Computed values

## ordered W₀.₈Mo₀.₂ (space group R-3m), Mo-site Nb, site fraction 1/7
DFT (r2SCAN) results
remark: doubtful: it includes the strain energy of another functional's geometry
energy of substitution: -0.3 eV